DFT results

formula, space group, theory, Rb-site bond length averaged over the 14 nearest neighbours [Å]
monoclinic Rb₂SrZn₂S₄, C2/m, GGA-PBEsol, 3.668